First-principles data

We ran LC-ωPBE-D3(BJ)/SMD//B3LYP-D4 on In–N bond rupture by aqueous OH⁻ attack on the [In(OH)3–NH2]⁻ cluster used to model InN in alkali (hydrolysis reaction, 3 additional explicit waters, etchant concentration 1 mol/L) (remark: this method missed its lab check; continuum solvation is poor at so high a charge; includes the metal's uptake of water; the metal may hold too few waters) and found that its ΔG of the reactant complex vs. separated reactants (25 °C) is -24.0 kJ/mol, its relative Gibbs free energy of the In–N cleavage TS at 25 °C (separated reactants = 0) is -1.5 kJ/mol and its G(product complex) − G(separated reactants) at 25 °C is -16.6 kJ/mol.

We ran ωB97M-V/C-PCM//B3LYP-D4 on the reaction of the F⁻ anion with the silicon nitride model compound Si(NHSiH3)2(OH)-NHSiH3 to break the Si–N bond under aqueous conditions (plus 3 explicit H2O, etchant conc. 1 M, proceeding associatively) (remark: this method missed its lab check) and found that its ΔG of the reactant complex vs. separated reactants (25 °C) is 20.9 kJ/mol, its activation free energy from the separated reactants to the first transition state (Si–F bond formation) at 25 °C is 48.9 kJ/mol, its ΔG(INT1, adduct) at 25 °C relative to separated reactants is 25.0 kJ/mol, its ΔG of the second intermediate vs. separated reactants (adduct, 25 °C) is 64.8 kJ/mol and its G(product complex) − G(separated reactants) at 25 °C is 7.6 kJ/mol.

We ran r2SCAN-D4/SMD//B3LYP-D4 on the aqueous cleavage of the Ge-Cl bond of Ge(OH)3-Cl by HF with H3O⁺ (3 further explicit waters, etchant at 1 mol/L, its parts already together, associative path) (remark: this method missed its lab check) and found that its ΔG of the reactant complex vs. separated reactants (25 °C) is 23.6 kJ/mol, its relative Gibbs energy of TS1 (Ge-F bond forming and H transfer, 25 °C, separated reactants taken as zero) is 26.8 kJ/mol, its Gibbs free energy of the intermediate (adduct) relative to the separated reactants at 25 °C is 14.4 kJ/mol, its ΔG‡(TS2) with respect to the separated reactants for Ge–Cl bond scission at 25 °C is 42.3 kJ/mol and its G(product complex) − G(separated reactants) at 25 °C is 36.2 kJ/mol.

When the aqueous cleavage of the Ti-N bond of Ti(NH2)3-NHTi(NH2)3 (a cluster model of a nitrogen-rich nitride of Ti) by water (extra explicit H2O: 3, medium: pure water, reaction: hydrolysis) is calculated with r2SCAN-D4/SMD//B3LYP-D4 (remark: this method missed its lab check; includes the metal's uptake of water; the metal may hold too few waters; forms with a further bridge, which can be much lower, were left out), the ΔG of the reactant complex vs. separated reactants (25 °C) is -341.2 kJ/mol, the relative Gibbs free energy of the Ti–N cleavage TS at 25 °C (separated reactants = 0) is -310.8 kJ/mol and the G(product complex) − G(separated reactants) at 25 °C is -380.5 kJ/mol.

When oxidation by aqueous HO2⁻ of the Si–H bond in silicon modeled as a SiH(SiH3)2–H cluster (1 further explicit water, etchant at 1 mol/L, multistep oxidation) is calculated with r2SCAN-D4/SMD//B3LYP-D4 (remark: this method missed its lab check; with so few waters the separated reactants lie too high, so the etchant seems too reactive), the ΔG of the reactant complex vs. separated reactants (25 °C) is 24.2 kJ/mol, the Gibbs free energy of the intermediate (adduct) relative to the separated reactants at 25 °C is 6.2 kJ/mol, the Gibbs free energy of TS2 (H–O bond formation, Si–H and O–O bond cleavage) relative to the separated reactants at 25 °C is 23.2 kJ/mol and the G(product complex) − G(separated reactants) at 25 °C is -416.1 kJ/mol.

When the Ge-Ge bond-breaking step in germanium etching by aqueous F⁻ (cluster model Ge(GeH3)2(OH)-GeH3) (3 additional explicit water molecules, 1 M etchant, direct pathway without adduct formation) is calculated with r2SCAN-D4/SMD//B3LYP-D4 (remark: this method missed its lab check), the ΔG of the reactant complex vs. separated reactants (25 °C) is 21.9 kJ/mol, the Gibbs energy with respect to the infinitely separated reactants of the intermediate with the bond cleaved and a new group attached to the centre at 25 °C is 108.5 kJ/mol, the ΔG‡(TS2, H transfer) measured from the separated reactants at 25 °C is 112.0 kJ/mol and the G(product complex) − G(separated reactants) at 25 °C is 52.7 kJ/mol.

We ran LC-ωPBE-D3(BJ)/SMD//B3LYP-D4 on F⁻-induced Si–O bond scission in the SiO2 model cluster Si(OH)F2-OSiH3 in water (plus 3 explicit H2O, etchant conc. 1 M, proceeding associatively) (remark: this method missed its lab check) and found that its ΔG of the reactant complex vs. separated reactants (25 °C) is 14.2 kJ/mol, its ΔG(INT1, adduct) at 25 °C relative to separated reactants is -7.0 kJ/mol, its free energy of the second transition state (formation of the Si–O bond) relative to the isolated reactants at 25 °C is 22.5 kJ/mol, its ΔG of the second intermediate vs. separated reactants (adduct, 25 °C) is 20.5 kJ/mol, its free energy at 25 °C of the third activated complex (2 hydrogen transfers) with the separated reactants taken as zero is 58.4 kJ/mol and its relative Gibbs energy of intermediate 3 (adduct, 25 °C, separated reactants = 0) is 40.6 kJ/mol.

When Si(OH)3–OSiF3 + H2O (aqueous Si–O cleavage assisted by H3PO4, SiO2 cluster model) (plus 3 explicit H2O, etchant conc. 1 M, proceeding associatively) is calculated with r2SCAN-D4/SMD//B3LYP-D4 (remark: this method missed its lab check), the ΔG of the reactant complex vs. separated reactants (25 °C) is 2.1 kJ/mol, the activation free energy from the separated reactants to the first transition state (Si–O bond formation) at 25 °C is 48.2 kJ/mol, the ΔG(INT1, adduct) at 25 °C relative to separated reactants is 44.4 kJ/mol, the ΔG of the second intermediate vs. separated reactants (adduct, 25 °C) is 46.9 kJ/mol, the ΔG(isolated reactants → TS3) at 25 °C with Si-O bond breaking and H transfer in TS3 is 67.6 kJ/mol and the G(product complex) − G(separated reactants) at 25 °C is 23.0 kJ/mol.

When Si–O bond cleavage in the silicon oxynitride cluster model Si(OSiH3)2(NH2)-OSiH3 by OH⁻ in aqueous solution (plus 3 explicit H2O, etchant conc. 1 M, proceeding associatively) is calculated with r2SCAN-D4/SMD//B3LYP-D4 (remark: this method missed its lab check), the ΔG of the reactant complex vs. separated reactants (25 °C) is 33.3 kJ/mol, the activation free energy from the separated reactants to the first transition state (Si–O bond formation) at 25 °C is 42.1 kJ/mol, the Gibbs free energy of the intermediate (adduct) relative to the separated reactants at 25 °C is -3.3 kJ/mol, the ΔG‡(TS2) with respect to the separated reactants for Si–O bond scission at 25 °C is 22.5 kJ/mol and the G(product complex) − G(separated reactants) at 25 °C is -33.3 kJ/mol.

When HCl-mediated W–O bond scission in the WO3 model cluster WO2(OH)-OWO2OH in water (reactants plus 3 explicit H2O, preformed etchant complex conc. 1 M, incoming group attaches to the metal first) is calculated with r2SCAN-D4/SMD//B3LYP-D4 (remark: this method missed its lab check; includes the metal's uptake of water; the metal may hold too few waters; forms with a further bridge, which can be much lower, were left out), the ΔG of the reactant complex vs. separated reactants (25 °C) is -20.4 kJ/mol, the activation free energy from the separated reactants to the first transition state (W–Cl bond formation) at 25 °C is -19.8 kJ/mol, the Gibbs free energy at 25 °C of intermediate Int1 (after the metal binds a new ligand other than water, before bond cleavage) referenced to the infinitely separated reactants is -31.2 kJ/mol, the ΔG‡(TS2, H transfer) measured from the separated reactants at 25 °C is 2.4 kJ/mol, the relative free energy of the bond-intact second intermediate bearing a new non-aqua ligand on the metal (25 °C, sum of isolated reactants set to zero) is -4.0 kJ/mol and the G(product complex) − G(separated reactants) at 25 °C is 7.5 kJ/mol.

We ran ωB97M-V/C-PCM//B3LYP-D4 on Ga-O bond breaking by HF2⁻(aq) in Ga2O3 modeled as a Ga(OH)F(H2O)-OGa(OH)2(H2O) cluster (3 extra explicit H2O, [etchant] = 1 M, incoming ligand coordinates to the metal first) (remark: this method missed its lab check; includes the metal's uptake of water; the metal may hold too few waters; forms with a further bridge, which can be much lower, were left out) and found that its ΔG of the reactant complex vs. separated reactants (25 °C) is -13.6 kJ/mol, its activation free energy from the separated reactants to the first transition state (Ga–F bond formation) at 25 °C is 7.4 kJ/mol, its Gibbs free energy at 25 °C of intermediate Int1 (after the metal binds a new ligand other than water, before bond cleavage) referenced to the infinitely separated reactants is -55.1 kJ/mol, its free energy of the second transition state (formation of the Ga–F bond) relative to the isolated reactants at 25 °C is -35.3 kJ/mol, its relative free energy of the bond-intact second intermediate bearing a new non-aqua ligand on the metal (25 °C, sum of isolated reactants set to zero) is -73.0 kJ/mol and its G_rel of the 3rd TS (Ga-O bond-breaking step, T = 25 °C, zero at isolated reactants) is -36.9 kJ/mol.

We ran DLPNO-CCSD(T)/CBS//B3LYP-D4 plus ωB97M-V/SMD solvation on Si-Si bond breaking by HF in the presence of H3O⁺ in water for silicon modeled as a Si(OH)3-SiH3 cluster (3 additional explicit water molecules, 1 M preassociated etchant, associative pathway) (remark: this method missed its lab check) and found that its ΔG of the reactant complex vs. separated reactants (25 °C) is 27.7 kJ/mol, its relative Gibbs energy of TS1 (Si-F bond forming and H transfer, 25 °C, separated reactants taken as zero) is 65.7 kJ/mol, its Gibbs free energy of the intermediate (adduct) relative to the separated reactants at 25 °C is 61.6 kJ/mol, its Gibbs free energy of TS2 (Si–Si cleavage with 2 H transfers) relative to the separated reactants at 25 °C is 103.2 kJ/mol and its G(product complex) − G(separated reactants) at 25 °C is -112.9 kJ/mol.

When the aqueous cleavage of the Si-N bond of Si(OH)3-NH2 (a cluster model of silicon nitride) by acid hydrolysis with H3O⁺ (no further explicit waters, etchant at 1 mol/L, associative path) is calculated with DLPNO-CCSD(T)/CBS//B3LYP-D4 plus ωB97M-V/SMD solvation (remark: this method missed its lab check; with so few waters the separated reactants lie too high, so the etchant seems too reactive), the ΔG of the reactant complex vs. separated reactants (25 °C) is -65.9 kJ/mol, the activation free energy from the separated reactants to the first transition state (Si–O bond formation) at 25 °C is -61.4 kJ/mol, the Gibbs free energy of the intermediate (adduct) relative to the separated reactants at 25 °C is -63.4 kJ/mol, the free energy of the second transition state (Si–N bond breaking and hydrogen transfer) with respect to the isolated reactants at 25 °C is 7.6 kJ/mol and the G(product complex) − G(separated reactants) at 25 °C is -135.3 kJ/mol.

We ran LC-ωPBE-D3(BJ)/SMD//B3LYP-D4 on the reaction in which Cl2 oxidizes the Si-Si bond of the silicon model cluster SiH2(SiH3)-SiH3 in water (etchant conc. 1 M, single-step oxidation, 3 added explicit H₂O) (remark: this method missed its lab check) and found that its ΔG of the reactant complex vs. separated reactants (25 °C) is 24.5 kJ/mol, its Gibbs energy of the transition state relative to the separated reactants (Si-O forms, Si-Cl forms, Si-Si breaks, Cl-Cl breaks and 2 H transfers, 25 °C) is 113.3 kJ/mol and its G(product complex) − G(separated reactants) at 25 °C is -354.3 kJ/mol.

When the Si–Si bond-breaking reaction between OH⁻ and SiH(GeH3)2-SiH3, a cluster model for SiGe, in water (plus 3 explicit H2O, etchant conc. 1 M, proceeding associatively) is calculated with r2SCAN-D4/SMD//B3LYP-D4 (remark: this method missed its lab check), the ΔG of the reactant complex vs. separated reactants (25 °C) is 30.6 kJ/mol, the activation free energy from the separated reactants to the first transition state (Si–O bond formation) at 25 °C is 52.8 kJ/mol, the ΔG(INT1, adduct) at 25 °C relative to separated reactants is 30.8 kJ/mol, the free energy of the Si–Si cleavage transition state TS2 at 25 °C relative to the reactants at infinite separation is 67.6 kJ/mol, the relative Gibbs energy ΔG of INT2 (bond cleaved, incoming group bound to the central atom, 25 °C, separated reactants as zero) is 47.1 kJ/mol and the G(product complex) − G(separated reactants) at 25 °C is -50.4 kJ/mol.

When Ga-As bond breaking by HF2⁻(aq) in GaAs modeled as a Ga(OH)2(H2O)-AsH2 cluster (3 extra explicit H2O, [etchant] = 1 M, incoming ligand coordinates to the metal first) is calculated with ωB97M-V/SMD//B3LYP-D4 (remark: this method missed its lab check; includes the metal's uptake of water; the metal may hold too few waters), the ΔG of the reactant complex vs. separated reactants (25 °C) is -2.7 kJ/mol, the activation free energy from the separated reactants to the first transition state (Ga–F bond formation) at 25 °C is 28.4 kJ/mol, the Gibbs free energy at 25 °C of intermediate Int1 (after the metal binds a new ligand other than water, before bond cleavage) referenced to the infinitely separated reactants is -14.3 kJ/mol, the ΔG‡(TS2, H transfer) measured from the separated reactants at 25 °C is 46.0 kJ/mol, the relative free energy of the bond-intact second intermediate bearing a new non-aqua ligand on the metal (25 °C, sum of isolated reactants set to zero) is 32.3 kJ/mol and the G(product complex) − G(separated reactants) at 25 °C is -29.3 kJ/mol.

We ran ωB97M-V/SMD//B3LYP-D4 on the reaction in which OH⁻ cleaves the Nb–N bond of NbO(OH)2-NHNbO(OH)2, a model fragment of an oxidised niobium nitride surface, in an aqueous medium (hydrolysis reaction, 3 additional explicit waters, etchant concentration 1 mol/L) (remark: this method missed its lab check; includes the metal's uptake of water; the metal may hold too few waters; forms with a further bridge, which can be much lower, were left out) and found that its ΔG of the reactant complex vs. separated reactants (25 °C) is -122.8 kJ/mol, its relative Gibbs free energy of the Nb–N cleavage TS at 25 °C (separated reactants = 0) is -68.4 kJ/mol and its G(product complex) − G(separated reactants) at 25 °C is -149.0 kJ/mol.

We ran ωB97M-V/SMD//B3LYP-D4 on Si–N bond cleavage by aqueous OH⁻ in the silicon nitride cluster model Si(NH2)F2-N(SiH3)2 (plus 3 explicit H2O, etchant conc. 1 M, proceeding associatively) (remark: this method missed its lab check) and found that its ΔG of the reactant complex vs. separated reactants (25 °C) is 30.1 kJ/mol, its relative Gibbs energy of TS1 (Si-O bond forming and H transfer, 25 °C, separated reactants taken as zero) is 45.1 kJ/mol, its ΔG(INT1, adduct) at 25 °C relative to separated reactants is -52.2 kJ/mol, its free energy of the second transition state (2 hydrogen transfers) with respect to the isolated reactants at 25 °C is -12.3 kJ/mol, its ΔG of the second intermediate vs. separated reactants (adduct, 25 °C) is -13.4 kJ/mol and its relative Gibbs energy of TS3 at 25 °C (Si-O bond formation and H transfer, separated reactants = 0) is 10.1 kJ/mol.

When the In-P bond-breaking step in wet etching of InP (modeled by the In(OH)2(H2O)-PH2 cluster) by liquid water (extra explicit H2O: 2, medium: pure water, reaction: hydrolysis) is calculated with DLPNO-CCSD(T)/CBS//B3LYP-D4 plus ωB97M-V/SMD solvation (remark: this method missed its lab check; includes the metal's uptake of water; the metal may hold too few waters), the ΔG of the reactant complex vs. separated reactants (25 °C) is 5.2 kJ/mol, the G_rel of the first TS (H transfer) at 25 °C, referenced to the free reactants is 100.7 kJ/mol, the ΔG(separated reactants → intermediate) at 25 °C (bond intact, no new groups on the metal other than aqua ligands) is 37.9 kJ/mol, the ΔG‡(TS2) with respect to the separated reactants for In–P bond scission at 25 °C is 48.8 kJ/mol and the G(product complex) − G(separated reactants) at 25 °C is 45.7 kJ/mol.

When the aqueous cleavage of the Ga-O bond of Ga(OH)2(H2O)-OSn(OH)3 (a cluster model of an oxide of In, Ga, Zn or Sn, such as IGZO or ITO) by water (extra explicit H2O: 3, medium: pure water, reaction: hydrolysis) is calculated with LC-ωPBE-D3(BJ)/SMD//B3LYP-D4 (remark: this method missed its lab check; includes the metal's uptake of water; the metal may hold too few waters; forms with a further bridge, which can be much lower, were left out), the ΔG of the reactant complex vs. separated reactants (25 °C) is -38.0 kJ/mol, the relative Gibbs free energy of the Ga–O cleavage TS at 25 °C (separated reactants = 0) is -10.4 kJ/mol and the G(product complex) − G(separated reactants) at 25 °C is -37.7 kJ/mol.

We ran LC-ωPBE-D3(BJ)/SMD//B3LYP-D4 on the aqueous cleavage of the Si-Si bond of SiH-Si at a corner of a ten-atom cage cut from silicon and capped with H, as on a (111) face (a cluster model of silicon) by HF (plus 3 explicit H2O, etchant conc. 1 M, proceeding associatively) (remark: this method missed its lab check) and found that its ΔG of the reactant complex vs. separated reactants (25 °C) is 25.8 kJ/mol, its Gibbs free energy of the first transition state (Si-F bond formation and 2 H transfers) relative to the separated reactants at 25 °C is 91.1 kJ/mol, its Gibbs free energy of TS2 (Si–Si cleavage and H transfer) relative to the separated reactants at 25 °C is 144.5 kJ/mol and its G(product complex) − G(separated reactants) at 25 °C is -1.2 kJ/mol.

When the aqueous cleavage of the Si-O bond of Si(OH)2(O⁻)-OSiH3 (a cluster model of SiO2 in an alkali) by HF (3 further explicit waters, etchant at 1 mol/L, associative path) is calculated with r2SCAN-D4/SMD//B3LYP-D4 (remark: this method missed its lab check), the ΔG of the reactant complex vs. separated reactants (25 °C) is -53.0 kJ/mol, the activation free energy from the separated reactants to the first transition state (Si–F bond formation) at 25 °C is -29.3 kJ/mol, the Gibbs free energy of the intermediate (adduct) relative to the separated reactants at 25 °C is -36.7 kJ/mol, the ΔG‡(TS2) with respect to the separated reactants for Si–O bond scission at 25 °C is -8.5 kJ/mol and the G(product complex) − G(separated reactants) at 25 °C is -48.5 kJ/mol.

We ran r2SCAN-D4/SMD//B3LYP-D4 on the aqueous cleavage of the Sn-O bond of Sn(OH)3-OIn(OH)2(H2O) (a cluster model of an oxide of In, Ga, Zn or Sn, such as IGZO or ITO) by F⁻ (3 extra explicit H2O, [etchant] = 1 M, incoming ligand coordinates to the metal first) (remark: this method missed its lab check; includes the metal's uptake of water; the metal may hold too few waters; forms with a further bridge, which can be much lower, were left out) and found that its ΔG of the reactant complex vs. separated reactants (25 °C) is -65.7 kJ/mol, its activation free energy from the separated reactants to the first transition state (Sn–F bond formation) at 25 °C is -46.6 kJ/mol, its free energy at 25 °C of the intermediate with the bond unbroken and a new non-aqua ligand on the metal centre, relative to the isolated reactants is -105.5 kJ/mol, its ΔG‡(TS2) with respect to the separated reactants for Sn–O bond scission at 25 °C is -62.1 kJ/mol and its G(product complex) − G(separated reactants) at 25 °C is -66.6 kJ/mol.

We ran ωB97M-V/SMD//B3LYP-D4 on the aqueous cleavage of the Si-O bond of Si(CH3)3-OSiH3 (a cluster model of a low-k organosilicate) by acetic acid (3 further explicit waters, etchant at 1 mol/L, associative path) (remark: this method missed its lab check) and found that its ΔG of the reactant complex vs. separated reactants (25 °C) is 25.5 kJ/mol, its activation free energy from the separated reactants to the first transition state (Si–O bond formation) at 25 °C is 115.3 kJ/mol, its Gibbs free energy of the intermediate (adduct) relative to the separated reactants at 25 °C is 111.4 kJ/mol and its G(product complex) − G(separated reactants) at 25 °C is 46.7 kJ/mol.